Calculated properties

Nb₂CdO₆ (space group Amm2) was studied in DD-RSH-CAM, where its computed band gap equals 6.75 eV.
Within r2SCAN, Sc4As2PSe (space group P2/m) is found to have an average volume per atom of 20.1 Å³ per atom.
Mn substituting for Cu in stannite Cu2CdSiTe4 (space group I-42m) (1 in 8) was studied in PBEsol, where its substitution energy E_sub equals 1.05 eV.
the (100) CuCo₂Ru surface (space group I-4m2) (5.3-Å-thick slab) was studied in PBEsol, where its net spin moment equals 1.17 μ_B/atom.
Within PBEsol, OsRb₂F₂Cl₄ (space group C2/m) is found to have a computed max. energy gap near E_F of 1.235 eV and a computed E_gap (HOMO-LUMO) of 0.292 eV.
Within PBEsol, a (100) film of Y2Zn2Al (about 10 Å thick (on the ordered crystal's own axes), with Gd for the outermost Y) is found to have an average nearest-neighbor distance of 2.722 Å, a separation of the outermost nuclei along the surface normal of 9.060 Å and a d_NN between a substituted site and the rest of the film of 2.955 Å.
Within HSE06, the (110) IrMnTiGe surface (space group F-43m) (6.3-Å-thick slab) is found to have a net spin moment of 0.67 μ_B/atom.
Within PBEsol, GaTa₄GeC₂ (space group P-6m2) is found to have a frequency of the lowest Γ-point optical mode (negative values denote imaginary frequencies) of 69.75 cm-1.
The neutral V_{N} defect (site 2 of 3) in CrTi₃CN₃ (space group R3m) (supercell size: 32 atoms) was studied in r2SCAN, where its electronic DOS in a window of about ±0.4 eV centered on the Fermi energy equals 0.308 states/eV per atom, its DOS spin polarization near E_F equals -17.73 %, its net magnetic moment of the simulation cell (spin only) equals 8.582 Bohr magnetons and its max. atomic spin moment m_s equals 2.573 Bohr magnetons.
the (11-20) Ga₄InP₂Sb₃ surface (space group R3m) (4.2-Å-thick slab) was studied in r2SCAN, where its specific surface energy equals 0.45 J/m2.
Within r2SCAN, the (11-20) Hg₂K₂AsSb surface (space group P3m1) (7.0-Å-thick slab) is found to have an average nearest-neighbor distance of 2.865 Å, a distance between the top and bottom atomic planes of the slab of 5.397 Å and a minimum nearest-neighbour distance of 2.519 Å.
The neutral Ta_{W} defect in WNbTa₂C₃ (space group R3m) (supercell size: 28 atoms) was studied in HSE06, where its electronic DOS in a window of about ±0.4 eV centered on the Fermi energy equals 0.280 states/eV per atom.
Within PBEsol, Zn₂Ir₂B (space group P4/mbm) is found to have a computed band gap of 0.00 eV.
The (100) surface of MgAg2Cu (space group I-4m2) (7.9 Å film) was studied in PBEsol, where its specific surface energy equals 1.17 J/m2.
The (100) surface of Co2NiAl (space group I-4m2) (5.4 Å film) was studied in mBEEF (remark: doubtful: it includes the strain energy of another functional's geometry), where its specific surface energy equals 2.05 J/m2.
Within optPBE-vdW, the Ta_{Sc} defect in NaCl-type ScS (1/16 substitution) is found to have an electronic DOS in a window of about ±0.4 eV centered on the Fermi energy of 0.608 states/eV per atom.
Within DD-RSH-CAM, CaGeO₃ perovskite (space group Pnma) is found to have a computed max. energy gap near E_F of 5.411 eV and a computed E_gap (HOMO-LUMO) of 5.411 eV.
A neutral Ga vacancy in SrAg8Ga4 (space group C2/m) (26-atom cell) was studied in r2SCAN, where its mean outward NN displacement Δr around the defect equals -0.057 Å and its displacement d_max of the most displaced host atom equals 0.170 Å.
Sc4TaPN4 (space group Immm) was studied in r2SCAN, where its formation energy from the elements equals -1.76 eV/atom.
La2Pt3AgSn4 (space group P-4m2) was studied in r2SCAN, where its electronic DOS in a window of about ±0.4 eV centered on the Fermi energy equals 0.426 states/eV per atom.
The (110) surface of TaCoCuAl (space group F-43m) (4.2 Å film) was studied in WC (remark: doubtful: it includes the strain energy of another functional's geometry), where its specific surface energy equals 2.46 J/m2.
Within HSE03, the (001) AuMoV₂ surface (space group P4/nmm) (12.3-Å-thick slab) is found to have a work function Φ of 4.90 eV.
Within HSE06, HfCsTe₂ (space group R3m) is found to have an electronic DOS in a window of about ±0.4 eV centered on the Fermi energy of 0.407 states/eV per atom.
Within LDA, the neutral Se_{Cl} defect in a sheet of AsSeCl (36-atom cell, chemical potentials of the pure elements) (remark: doubtful: it includes the strain energy of another functional's geometry) is found to have a defect formation enthalpy ΔH_f of 1.48 eV.
Within PBEsol, the neutral Y_{Sc} defect (8-fold site) in Ir₅Sc₄Y (space group P4/mmm) (supercell size: 40 atoms) is found to have a computed E_gap (HOMO-LUMO) of 0.000 eV.
the (110) Sc₂AsSb surface (space group P4/mmm) (11.2-Å-thick slab) was studied in WC, where its work function Φ equals 4.45 eV.
The neutral V_{Al} defect in AlSrSi₂ (space group P-3m1) (32-atom cell, chemical potentials of the pure elements) was studied in HSE06 (remark: doubtful: it includes the strain energy of another functional's geometry), where its defect formation enthalpy ΔH_f equals 2.79 eV.
Within PET-OMat-S (machine-learned potential), RhCoLa₂O₆ (space group R-3) (remark: without LO-TO splitting) is found to have a maximum zone-center phonon frequency (no LO-TO splitting) of 543 cm-1.
BiSn₂AgNi₃ (space group Cm) was studied in PBEsol, where its frequency of the lowest Γ-point optical mode (negative values denote imaginary frequencies) equals 66.64 cm-1.
Zn4TeS3 (space group P-43m) was studied in r²SCAN+rVV10, where its formation energy from the elements equals -0.84 eV/atom.
Within TM, the neutral Ptᵢ defect in Pt₄TiSe₁₀ (space group P-3m1) (supercell size: 45 atoms) is found to have an electronic DOS in a window of about ±0.4 eV centered on the Fermi energy of 0.255 states/eV per atom.
InHgPSe (space group R3m) was studied in HSE06, where its cell parameter a equals 4.238 Å, its unit cell dimension c equals 21.09 Å, its volumetric mass density equals 6.460 g/cm³, its average nearest-neighbor distance equals 2.541 Å and its minimum nearest-neighbour distance equals 2.486 Å.